First-principles data

P4/mbm Nb3Si2(100) on Fm-3m Co(100) was studied in r2SCAN+rVV10, where its work of separation equals 4.10 J/m², its shortest distance across equals 2.32 Å and its contact potential equals -0.98 eV. Within HSE06 with r2SCAN's spin-orbit shift, HfSSe on WTeS is found to have a calculated lower sheet's gap of 1.649 eV and a calculated upper sheet's gap of 1.411 eV. Within r2SCAN+rVV10 with HSE06 band edges, a vertical HfSeS/ZrSeS heterostructure of monolayers (remark: this method failed a lab check: barrier for holes) is found to have a hole barrier from the lower sheet into the upper of -0.103 eV. Within r²SCAN, largely disordered AlSc on amorphous ZrO2 with 7 O/nm² between them (remark: a learned potential made the glass) is found to have a work function of the parted electrode of 3.431 eV. the InxGa1−xP (x = 0.9375)–InxGa1−xP (x = 0.8125) heterointerface on InP(001) was studied in HSE06+SOC, where its electron barrier from the first layer into the second equals 0.057 eV, its hole barrier from the first layer into the second equals -0.053 eV, its calculated first layer's gap equals 1.365 eV and its calculated second layer's gap equals 1.368 eV. Within HSE06+SOC, the Si1−xGex (x = 0.40625)–Si1−xGex (x = 0.53125) heterointerface on Si0.5Ge0.5(001) is found to have an electron barrier from the first layer into the second of 0.130 eV, a hole barrier from the first layer into the second of -0.089 eV, a calculated first layer's gap of 0.924 eV and a calculated second layer's gap of 0.965 eV. TiRe on β-Ga2O3(010) was studied in r²SCAN, where its interface energy equals -1.91 J/m². ML ZrS3 on an Ir (100) electrode was studied in r2SCAN+rVV10 (remark: the sheet didn't stay whole), where its unrelaxed work of separation equals 2.856 J/m², its spacing equals 2.047 Å, its work function of the contact equals 5.741 eV and its change of vacuum level on adding the sheet equals -0.788 eV. Within a dielectric-dependent hybrid+SOC, CaHfO3/LaGa0.5In0.5O3 on K0.5Ag0.5TaO3(001) (remark: this method failed a lab check: barrier for electrons) is found to have an electron barrier from the first layer into the second of -0.910 eV. Within r2SCAN+rVV10, I-42d CuGaSe2 (110) covered by F-43m AlAs (110) (remark: this method missed its lab check) is found to have a conduction offset (film less substrate) of 0.66 eV. Cmc2_1 Ag2GeS3 (100) covered by R-3m SrZrN2 (10-14) was studied in r2SCAN+rVV10 with HSE06 band edges, where its valence offset (film less substrate) equals 1.06 eV and its conduction offset (film less substrate) equals 0.58 eV. Within r2SCAN with HSE06 band edges, Si (001) with a CaSi overlayer, with F segregated at the interface (remark: this method failed its lab check) is found to have an electron barrier of 0.61 eV and a hole barrier of 0.51 eV. the InxGa1−xAs (x = 0.8125)–In0.3125Al0.25Ga0.4375As heterointerface on InP(001) was studied in HSE06+SOC, where its electron barrier from the first layer into the second equals 0.442 eV, its hole barrier from the first layer into the second equals 0.151 eV, its calculated first layer's gap equals 0.421 eV and its calculated second layer's gap equals 1.014 eV. CuZn (110)/VB (111) was studied in r2SCAN+rVV10, where its work of separation equals 3.51 J/m², its work of adhesion (at most twice the metal's surface energy) equals 3.23 J/m², its contact angle equals 0 degrees and its spacing equals 1.76 Å. GaN (0001) with an AuSn overlayer was studied in r²SCAN, where its interface energy equals 1.29 J/m². Within r²SCAN, the Si–a-Y0.7Zr0.3O1.65 interface (remark: a learned potential made the glass; this method failed its lab check) is found to have an insulator density of 5.085 g/cm³ and an insulator's optical permittivity of 3.978. Within r2SCAN+rVV10 with HSE06 band edges, I4/mmm Rb2HgO2 (001) covered by P-62m SrP (10-10) is found to have a valence offset (film less substrate) of 3.07 eV and a conduction offset (film less substrate) of 0.81 eV. Ni(111) on Al2SiO5(101) (andalusite structure) was studied in r2SCAN+rVV10 with HSE06 band edges, where its electron barrier equals 3.12 eV. P-3m1 MgAl2C2 (10-11) covered by P4/nbm BaAl2Te4 (100) was studied in r2SCAN+rVV10 with HSE06 band edges, where its valence offset (film less substrate) equals -1.69 eV and its conduction offset (film less substrate) equals -2.21 eV. Within r2SCAN+rVV10, P6_3/mmc Ti (0001)/Cc Ga2Se3 (010) is found to have a shortest distance across of 2.48 Å and an interface dipole of -0.12 eV. P-4m2 AlGaAs2 (112) [zincblende (110)]/I-42d ZnSiAs2 (110), fit 3 was studied in r2SCAN+rVV10, where its work of separation equals 1.78 J/m², its shortest distance across equals 2.38 Å and its interface dipole equals -0.10 eV. Within r2SCAN with hybrid band edges, the GaN–a-Ga0.6Zr0.4O1.7 interface (remark: a learned potential made the glass; this method failed a lab check: barrier for electrons) is found to have an electron barrier of 1.119 eV. Within r2SCAN+rVV10 with HSE06 band edges, I23 Bi12GeO20 (100) covered by F-43m GaN (100) is found to have a valence offset (film less substrate) of 0.40 eV. Within r2SCAN+rVV10 with HSE06 band edges, I-42d ZnGeP2 (100) covered by I-42d ZnGeAs2 (100), fit 3 (remark: not checked against measurements) is found to have a valence offset (film less substrate) of 0.49 eV and a conduction offset (film less substrate) of -0.36 eV. Within r2SCAN+rVV10, Mo (110)/PbF2 (110) is found to have a spacing of 2.19 Å. Within r2SCAN+rVV10, ML PtSe2 on a Ru (10-10) electrode (remark: the sheet didn't stay whole) is found to have a unrelaxed work of separation of 2.453 J/m², a spacing of 1.879 Å, a work function of the contact of 4.830 eV and a change of vacuum level on adding the sheet of 0.315 eV. Ti(0001) on Sr-ended SrSnO3(010) (orthorhombic perovskite structure) was studied in r2SCAN+rVV10 (remark: this method failed its lab check), where its work of separation equals 1.62 J/m², its work of adhesion (at most twice the metal's surface energy) equals 1.62 J/m² and its contact angle equals 109 degrees. Within HSE06+SOC, the In0.875Al0.125As0.8125Sb0.1875–In0.3125Al0.6875As0.5Sb0.5 heterointerface on GaSb(001) is found to have an electron barrier from the first layer into the second of 0.906 eV, a hole barrier from the first layer into the second of 0.010 eV, a calculated first layer's gap of 0.362 eV and a calculated second layer's gap of 1.278 eV. Within r2SCAN with HSE06 band edges, SiGe (001) with a Ta3Sb overlayer (remark: this method failed its lab check) is found to have an electron barrier of 0.75 eV and a hole barrier of 0.28 eV. Within r²SCAN, the largely disordered LuTa–a-ZrO2 interface (remark: a learned potential made the glass) is found to have a work function of the parted electrode of 3.251 eV and a unrelaxed work of separation of 5.022 J/m². F-43m AlP (100) covered by C2/c Y2MoO6 (100) was studied in r2SCAN+rVV10 with HSE06 band edges, where its valence offset (film less substrate) equals -1.58 eV and its conduction offset (film less substrate) equals -0.51 eV. Within HSE06+SOC, the ZnS1−xTex (x = 0.9375)–Hg0.375Cd0.625S0.375Se0.625 heterointerface on GaSb(001) is found to have an electron barrier from the first layer into the second of -1.662 eV, a hole barrier from the first layer into the second of 0.677 eV, a calculated first layer's gap of 1.864 eV and a calculated second layer's gap of 0.879 eV.